Computed values

hexagonal Bi2InPd6(10-10) surface in P-62m, hexagonal, slab thickness = 19.5 Å / HSE06 (remark: doubtful: it includes the strain energy of another functional's geometry) / surface formation energy: 0.99 J/m2
monoclinic CrISe in P21/m, monoclinic, Sb dopant on a Se site, sublattice concentration 1/8 / r2SCAN+rVV10 (remark: doubtful) / ΔE_sub: 2.28 eV